With r2SCAN, we obtain for LaCo2Zn [Pmma] an EFG tensor eigenvalue V_zz for La of 1.43 ×10²¹ V/m², a η of the EFG at La of 0.17, a size of the La NMR quadrupolar coupling C_Q of 7.11 MHz, a highest ν_NQR(La) of 1.52 MHz, an EFG tensor eigenvalue V_zz for Zn of -4.28 ×10²¹ V/m² and a η of the EFG at Zn of 0.96. With r2SCAN+U, we obtain for RbAc2CoO5 [P4/mbm] an EFG tensor eigenvalue V_zz for Rb of -5.55 ×10²¹ V/m², a η of the EFG at Rb of 0.00, a size of the Rb NMR quadrupolar coupling C_Q of 17.9 MHz, a highest ν_NQR(Rb) of 8.96 MHz, an EFG tensor eigenvalue V_zz for Co of 15.9 ×10²¹ V/m² and a η of the EFG at Co of 0.07.